Computed values

Formula	System	Functional	Remark	Result
the reaction Mo(C6H6)2* + O* → Mo(C6H6)* + cyclo[CH(O)CHCHCHCHCH]* on Mo(110)	-	harmonic transition-state theory on r²SCAN+rVV10//rev-vdW-DF2	the same calculation in rev-vdW-DF2 missed its lab check on barriers; the path may rise further; only an estimate, as no saddle converged	log10 of the forward reaction rate per site in s⁻¹ at unit coverages and 200 °C -0.8; log10 of the forward reaction rate per site in s⁻¹ at unit coverages and 300 °C 1.4; log10 of the forward reaction rate per site in s⁻¹ at unit coverages and 400 °C 2.9; common logarithm of the rate constant of the back reaction in s⁻¹ per site, at 300 °C and unit coverages -12.3
surface reaction MoF2(a) → MoF(a) + F(a) on the Si termination of hexagonal MoSi2(10-11)	-	harmonic transition-state theory on RPBE//rev-vdW-DF2	the saddle has no imaginary mode on a rigid slab; the surface itself rearranges; the saddle is mainly another motion than the bond's breaking	log₁₀ of the forward rate constant kf (s⁻¹) at 200 °C 8.6; log₁₀ of the forward rate constant kf (s⁻¹) at 300 °C 9.4; log₁₀ of the forward rate constant kf (s⁻¹) at 400 °C 9.9; common logarithm of the rate constant of the back reaction in s⁻¹ per site, at 300 °C and unit coverages 3.7
the reaction Ru(cyclo[CH2CHCHCHCHCH])(C6H6)* → Ru(C6H6)* + cyclo[CH2CHCHCHCHCH]* on Ru(0001)	-	harmonic transition-state theory on RPBE//rev-vdW-DF2	the barrier may be far too high, as the path may not begin at the reactant's lowest pose	log₁₀ of the forward rate constant kf (s⁻¹) at 200 °C 12.5; log₁₀ of the forward rate constant kf (s⁻¹) at 300 °C 12.8; log₁₀ of the forward rate constant kf (s⁻¹) at 400 °C 13.1; common logarithm of the rate constant of the back reaction in s⁻¹ per site, at 300 °C and unit coverages 0.1
elementary step COH* → OH* + C* on the Al-terminated (110) surface of γ-phase TiAl	-	harmonic transition-state theory on RPBE//rev-vdW-DF2	-	log₁₀ of the forward rate constant kf (s⁻¹) at 200 °C 12.3; log₁₀ of the forward rate constant kf (s⁻¹) at 300 °C 12.4; log₁₀ of the forward rate constant kf (s⁻¹) at 400 °C 12.5; common logarithm of the rate constant of the back reaction in s⁻¹ per site, at 300 °C and unit coverages -0.3
reaction Ru(acac)2(CO)2* → Ru(acac)(CO)2* + acac* on Ru/Si-terminated CsCl-type RuSi(110)	acac: acetylacetonate	harmonic transition-state theory on rev-vdW-DF2	this method missed its lab check on barriers; DFT didn't follow the whole path	log₁₀ of the forward rate constant kf (s⁻¹) at 200 °C 5.0; log₁₀ of the forward rate constant kf (s⁻¹) at 300 °C 6.3; log₁₀ of the forward rate constant kf (s⁻¹) at 400 °C 7.3; common logarithm of the rate constant of the back reaction in s⁻¹ per site, at 300 °C and unit coverages -8.3; log10 of the reactive sticking probability at 300 °C -6.0
decomposition of adsorbed CCHCH2CCCHCHC to adsorbed CHCHCCCH2CHC and adsorbed atomic carbon on the Ir(111) surface	-	harmonic transition-state theory on rev-vdW-DF2	this method missed its lab check on barriers	log₁₀ of the forward rate constant kf (s⁻¹) at 200 °C -5.1; log₁₀ of the forward rate constant kf (s⁻¹) at 300 °C -1.9; log₁₀ of the forward rate constant kf (s⁻¹) at 400 °C 0.3; common logarithm of the rate constant of the back reaction in s⁻¹ per site, at 300 °C and unit coverages 0.5
reaction Ni(iPr-amd)* → Ni(CH3CH(CH3)NC(CH3)NC(CH3)CH3)* + H* on Ni-terminated δ-Ni2Si(100) (axes b < a < c)	iPr-amd: N,N'-diisopropylacetamidinate	harmonic transition-state theory on optB88-vdW//rev-vdW-DF2	the same calculation in rev-vdW-DF2 missed its lab check on barriers	log₁₀ of the forward rate constant kf (s⁻¹) at 200 °C 7.3; log₁₀ of the forward rate constant kf (s⁻¹) at 300 °C 8.5; log₁₀ of the forward rate constant kf (s⁻¹) at 400 °C 9.3; common logarithm of the rate constant of the back reaction in s⁻¹ per site, at 300 °C and unit coverages 8.3
CH2CHCCH* + O* → CHCHCCH* + OH* on Rh(211)	-	harmonic transition-state theory on r²SCAN+rVV10//rev-vdW-DF2	the same calculation in rev-vdW-DF2 missed its lab check on barriers; the slab's lower magnetic state isn't used	log10 of the forward reaction rate per site in s⁻¹ at unit coverages and 200 °C 0.7; log10 of the forward reaction rate per site in s⁻¹ at unit coverages and 300 °C 2.9; log10 of the forward reaction rate per site in s⁻¹ at unit coverages and 400 °C 4.4; common logarithm of the rate constant of the back reaction in s⁻¹ per site, at 300 °C and unit coverages 0.0